{"compound": "Zr2WSiGe", "space_group": "Pmc2_1, no. 26", "system": "m/n superlattice, m = 2, n = 2", "method": "DFT-r2SCAN", "mean interatomic distance between germanium and its 9 nearest neighbouring atoms [Å]": 2.727}